Simulation summary

Task: estimate the r²SCAN+rVV10 result for LaOCl(001) with an Au(100) overlayer (remark: this method failed a lab check: work of separation).
Answer: work of separation 0.445 J/m²

Task: estimate the r²SCAN+rVV10 result for VP(10-10) with a MoSi2(001) overlayer.
Answer: work of separation 3.18 J/m², shortest distance across 2.50 Å and contact potential -0.263 eV

Task: estimate the r²SCAN+rVV10 result for P4/mmm TiAl(110) on I4mm Pb2ZrTiO6(110) [perovskite (100)] (remark: this method failed a lab check: work of separation).
Answer: work of separation 2.08 J/m²

Task: estimate the r²SCAN+rVV10 result for R-3m Bi4Te3(10-14) on R-3m Sb2Te3(0001).
Answer: work of separation 0.325 J/m², shortest distance across 3.37 Å and interface dipole -0.195 eV

Q: What does r²SCAN+rVV10 give for CuGaS2(101) with a Gd3NbO7(111) overlayer?
A: The work of separation is 1.50 J/m² and the shortest distance across is 1.82 Å.

Task: estimate the r²SCAN+rVV10 result for C2/m MgV2O6(001) on R-3c Al2O3(01-12).
Answer: work of separation 1.33 J/m², shortest distance across 1.81 Å and interface dipole -0.798 eV

Task: estimate the r²SCAN+rVV10 result for I4/mmm TiAl3(101) on R-3c AlF3(11-20) (remark: this method failed a lab check: work of separation).
Answer: work of separation 0.699 J/m²

Q: What does r²SCAN+rVV10 give for Pt(111) with a TaS2(0001) overlayer?
A: The work of separation is 1.58 J/m², the shortest distance across is 2.26 Å and the contact potential is 0.282 eV.

Task: estimate the r²SCAN+rVV10 result for Pm-3m HoHg(110) on C2/m AlNbO4(110) (remark: this method failed a lab check: work of separation).
Answer: work of separation 1.94 J/m²

Task: estimate the r²SCAN+rVV10 result for Pm-3m ScPt(110) on Pm-3m HoMg(110).
Answer: work of separation 2.34 J/m², shortest distance across 2.86 Å and contact potential -0.0800 eV

Q: What does r²SCAN+rVV10 give for hexagonal CdSe(10-10) with a ScN(100) overlayer?
A: The work of separation is 0.603 J/m², the shortest distance across is 2.38 Å and the interface dipole is -1.67 eV.

Q: What does r²SCAN+rVV10 give for R-3m Bi2Te2Se(0001) on P4/nmm NaMgAs(001)?
A: The work of separation is 0.313 J/m², the shortest distance across is 3.12 Å and the interface dipole is 1.14 eV.

Task: estimate the r²SCAN+rVV10 result for Pm-3m RbMnF3(110) on F-43m GaAs(110), fit 2.
Answer: work of separation 0.824 J/m², shortest distance across 2.03 Å and interface dipole -0.885 eV

Q: What does r²SCAN+rVV10 give for CdSnAs2(100) with a monoclinic Ga2O3(100) overlayer?
A: The work of separation is 0.260 J/m², the shortest distance across is 2.69 Å and the interface dipole is 0.568 eV.

Q: What does r²SCAN+rVV10 give for ZnGa2Te4(100) with a Ba2Nb5O9(001) overlayer (remark: this method failed a lab check: work of separation)?
A: The work of separation is 0.894 J/m².

Q: What does r²SCAN+rVV10 give for Ag2BaGeS4(001) with a fcc Co(100) overlayer (remark: this method failed a lab check: work of separation)?
A: The work of separation is 1.52 J/m².

Task: estimate the r²SCAN+rVV10 result for ZnO(0001)A with an In(101) overlayer (remark: this method failed a lab check: work of separation).
Answer: work of separation 1.55 J/m²

Q: What does r²SCAN+rVV10 give for the Nb3Cl8 homobilayer?
A: The work of separation is 0.231 J/m², the shear stiffness is 12.3 GPa/nm and the gap between the layers' outermost nuclei is 2.95 Å.

Q: What does r²SCAN+rVV10 give for Fm-3m TaC(100) on P63/mmc Nb2GaC(0001), fit 2?
A: The work of separation is 3.91 J/m², the shortest distance across is 2.25 Å and the contact potential is -1.14 eV.

Q: What does r²SCAN+rVV10 give for Zr(0001) with a TiAl(101) overlayer?
A: The work of separation is 3.65 J/m², the shortest distance across is 2.74 Å and the contact potential is 0.0348 eV.

Task: estimate the r²SCAN+rVV10 result for Fm-3m Ag(111) on I4/mcm CsN3(100) (remark: this method failed a lab check: work of separation).
Answer: work of separation 0.400 J/m²

Task: estimate the r²SCAN+rVV10 result for GaS(0001) with a Cu2GeTe3(101) overlayer (remark: this method failed a lab check: work of separation).
Answer: work of separation 0.315 J/m²

Q: What does r²SCAN+rVV10 give for Nb2AlC(0001) with a MoP(10-10) overlayer?
A: The work of separation is 4.82 J/m², the shortest distance across is 2.39 Å and the contact potential is 0.611 eV.

Task: estimate the r²SCAN+rVV10 result for F-43m GaAs(110) on I4/mmm Ba2ZrO4(001).
Answer: work of separation 0.572 J/m², shortest distance across 1.85 Å and interface dipole 2.45 eV